First-principles data

At the LDA level, a T-phase GeI2 homobilayer with parallel AA stacking (sites lettered from the bottom, anions in capitals) (remark: not checked against measurements) shows a valence band maximum relative to the vacuum above of -5.775 eV and a conduction band minimum relative to the vacuum above of -3.888 eV.
At the LDA level, a bilayer of BiTeI (Te-Bi-I from the bottom) on BiTeI (I-Bi-Te from the bottom) in AcB CaB stacking (sites lettered from the bottom, anions in capitals) (remark: not checked against measurements) shows a valence band maximum relative to the vacuum above of -5.526 eV and a conduction band minimum relative to the vacuum above of -4.538 eV.
According to rev-vdW-DF2, AbC/BcA-stacked PtSSe over SnS2 (Se, Pt and S planes from the bottom up) (sites lettered from the bottom, anions in capitals, strained to a common lattice) (remark: not checked against measurements) has a valence band maximum relative to the vacuum above of -6.540 eV and a conduction band minimum relative to the vacuum above of -6.085 eV.
According to r2SCAN+rVV10, a 4-layer GaS slab in the AbbA/CaaC/AccA/CaaC stacking order (sites lettered from the bottom, anions in capitals) (remark: not checked against measurements) has a valence band maximum relative to the vacuum above (at 0.03 of the way from Γ to K) of -5.974 eV, a share of the valence band maximum on layer 1 from the bottom of 14 %, a share of the valence band maximum on layer 2 from the bottom of 37 %, a share of the valence band maximum on layer 3 from the bottom of 35 %, a share of the valence band maximum on layer 4 from the bottom of 13 % and a conduction band minimum relative to the vacuum above (at M) of -3.904 eV.
According to LDA, an In2Te3 monolayer (α-In2Se3 prototype) (relaxed from a polar start, fourfold metal below and sixfold above) (remark: not checked against measurements; another form is lower than the polar one) has a valence band maximum relative to the vacuum above of -5.622 eV and a conduction band minimum relative to the vacuum above of -4.964 eV.
According to optB86b-vdW, a bilayer of WSiGeN4 (N-Si-N-W-N-Ge-N from the bottom) in AbBcBbA CbBaBbC stacking (sites lettered from the bottom, anions in capitals) (remark: not checked against measurements) has a valence band maximum relative to the vacuum above of -5.677 eV and a conduction band minimum relative to the vacuum above of -4.475 eV.
At the rev-vdW-DF2 level, a 2-QL Al2Se3 film (α-In2Se3 prototype) with AbBcA–BaCcB stacking and an octahedral–octahedral interface (sites lettered from the bottom, anions in capitals) (remark: not checked against measurements) shows a valence band maximum relative to the vacuum above of -4.844 eV and a conduction band minimum relative to the vacuum above of -3.263 eV.
According to LDA, a bilayer of ZrSSe (S-Zr-Se from the bottom) in AbC AbC stacking (sites lettered from the bottom, anions in capitals) (remark: not checked against measurements) has a valence band maximum relative to the vacuum above of -5.925 eV and a conduction band minimum relative to the vacuum above of -5.543 eV.
At the r2SCAN+rVV10 level, a MoS2 stack of 6 layers with layer stacking AbA BcB CaC AbA BcB AbA, sites lettered from the bottom (sites lettered from the bottom, anions in capitals) (remark: not checked against measurements) shows a valence band maximum relative to the vacuum above (at Γ) of -5.507 eV, a share of the valence band maximum on layer 1 from the bottom of 0.00 %, a share of the valence band maximum on layer 2 from the bottom of 3 %, a share of the valence band maximum on layer 3 from the bottom of 13 %, a share of the valence band maximum on layer 4 from the bottom of 35 % and a share of the valence band maximum on layer 5 from the bottom of 39 %.
According to r2SCAN+rVV10, single-layer GaSe stacked on polar single-layer In2Te3 with the α-In2Se3 structure (2×2 on √3×√3 cells, rotated by 30°, the polar layer strained to fit, the polar layer's dipole towards GaSe, which lies on its fourfold side) (remark: not checked against measurements) has a valence band maximum relative to the vacuum above (at 0.43 of the way from Γ to K in the supercell's folded zone) of -4.795 eV, a share of the valence band maximum on layer 1 from the bottom of 100 %, a share of the valence band maximum on layer 2 from the bottom of 0.00 %, a conduction band minimum relative to the vacuum above (at Γ in the supercell's folded zone) of -3.849 eV, a share of the conduction band minimum on layer 1 from the bottom of 70 % and a share of the conduction band minimum on layer 2 from the bottom of 30 %.
At the rev-vdW-DF2 with spin-orbit coupling level, a 5-layer stack of H-MoTe2 in AbA BcB CaC BcB CaC stacking (sites lettered from the bottom, anions in capitals) (remark: not checked against measurements) shows a valence band maximum relative to the vacuum above (at K) of -4.948 eV, a share of the valence band maximum on layer 1 from the bottom of 0.00 %, a share of the valence band maximum on layer 2 from the bottom of 1 %, a share of the valence band maximum on layer 3 from the bottom of 43 %, a share of the valence band maximum on layer 4 from the bottom of 2 % and a share of the valence band maximum on layer 5 from the bottom of 54 %.
At the rev-vdW-DF2 with spin-orbit coupling level, AbC BaC-stacked SnSSe on ZrS2, with SnSSe ordered Se-Sn-S from the bottom (sites lettered from the bottom, anions in capitals, strained to a common lattice) (remark: not checked against measurements) shows a valence band maximum relative to the vacuum above (at Γ) of -6.213 eV, a share of the valence band maximum on layer 1 from the bottom of 0.00 %, a share of the valence band maximum on layer 2 from the bottom of 100 %, a conduction band minimum relative to the vacuum above (at M) of -5.794 eV, a share of the conduction band minimum on layer 1 from the bottom of 82 % and a share of the conduction band minimum on layer 2 from the bottom of 18 %.
At the r2SCAN+rVV10 level, an AbC BcA parallel bilayer, CdI2-type ZnBr2 on SnSe2 (sites lettered from the bottom, anions in capitals, strained to a common lattice) (remark: not checked against measurements) shows a valence band maximum relative to the vacuum above (at 0.24 of the way from Γ to M) of -6.163 eV, a share of the valence band maximum on layer 1 from the bottom of 100 %, a share of the valence band maximum on layer 2 from the bottom of 0.00 %, a conduction band minimum relative to the vacuum above (at M) of -5.129 eV, a share of the conduction band minimum on layer 1 from the bottom of 99 % and a share of the conduction band minimum on layer 2 from the bottom of 1 %.
According to LDA, a parallel bilayer of H-WTe2 on GaS in AbbA CaC stacking (sites lettered from the bottom, anions in capitals, strained to a common lattice) (remark: not checked against measurements) has a valence band maximum relative to the vacuum above of -5.019 eV and a conduction band minimum relative to the vacuum above of -3.959 eV.
According to optB86b-vdW, an antiparallel bilayer of GaSe-type InS on ZrSe2 in AbC AccA stacking (sites lettered from the bottom, anions in capitals, strained to a common lattice) (remark: not checked against measurements) has a valence band maximum relative to the vacuum above of -5.859 eV and a conduction band minimum relative to the vacuum above of -5.304 eV.
At the optB86b-vdW level, the AbC BaC-stacked antiparallel heterobilayer of CdI2-type ZnBr2 (top) and ZrSe2 (bottom) (sites lettered from the bottom, anions in capitals, strained to a common lattice) (remark: not checked against measurements) shows a valence band maximum relative to the vacuum above of -5.608 eV and a conduction band minimum relative to the vacuum above of -5.254 eV.